When gaseous InMe2Cl (name: chlorodimethylindium) is calculated with ωB97M-V//ωB97X-D3(BJ), the weight of C-centered 2p orbitals in the vertical-ionization hole orbital is 59 %, the weight of Cl-centered 3p orbitals in the vertical-ionization hole orbital is 27 %, the weight of In-centered 5p orbitals in the vertical-ionization hole orbital is 4 % and the RMS radius of the orbital vacated by vertical ionization is 2.3 Å.

We ran ωB97M-V//ωB97X-D3(BJ) on gaseous Ag(MeCp) (name: (methylcyclopentadienyl)silver) and found that its weight of C-centered 2p orbitals in the vertical-ionization hole orbital is 90 % and its RMS radius of the orbital vacated by vertical ionization is 1.9 Å.

When gaseous InMe(AsH3) (name: (arsine)(methyl)indium) is calculated with ωB97M-V//ωB97X-D3(BJ), the weight of C-centered 2p orbitals in the vertical-ionization hole orbital is 34 %, the weight of In-centered 5s orbitals in the vertical-ionization hole orbital is 30 %, the weight of In-centered 5p orbitals in the vertical-ionization hole orbital is 24 %, the proportion of the orbital losing an electron on vertical ionization that is not described by the free atoms' occupied shells is 5 % and the RMS radius of the orbital vacated by vertical ionization is 2.0 Å.

We ran ωB97M-V//ωB97X-D3(BJ) on gaseous GaMe2(hfac) (name: (hexafluoroacetylacetonato)dimethylgallium) and found that its weight of C-centered 2p orbitals in the vertical-ionization hole orbital is 61 %, its weight of O-centered 2p orbitals in the vertical-ionization hole orbital is 29 % and its RMS radius of the orbital vacated by vertical ionization is 2.3 Å.

We ran ωB97M-V//ωB97X-D3(BJ) on gaseous GeMe3(tBu) (name: (tert-butyl)trimethylgermane) and found that its weight of C-centered 2p orbitals in the vertical-ionization hole orbital is 59 %, its weight of Ge-centered 4p orbitals in the vertical-ionization hole orbital is 18 %, its weight of H-centered 1s orbitals in the vertical-ionization hole orbital is 18 % and its RMS radius of the orbital vacated by vertical ionization is 2.0 Å.